1. dibismuth tetroxide (space group P4_2/mnm, #136), initially in the rutile phase: AM05 mean density of states in a window of roughly ±0.4 eV centred on E_F 0.365 states/eV per atom
2. HfTa2C (space group Cmmm, #65), ordering with Cmmm symmetry, 67% of pairs unlike: LAK mean density of states in a window of roughly ±0.4 eV centred on E_F 0.431 states/eV per atom
3. Hf4Fe4Cu2Rh2AlIn3 (space group Fmm2, #42): HSE12s mean density of states in a window of roughly ±0.4 eV centred on E_F 0.252 states/eV per atom, spin polarization P close to the Fermi level 11.20 %, largest atomic spin magnetic moment 2.904 μ_B
4. SrPdAl2 (space group P2_1/m, #11): HSE mean density of states in a window of roughly ±0.4 eV centred on E_F 0.390 states/eV per atom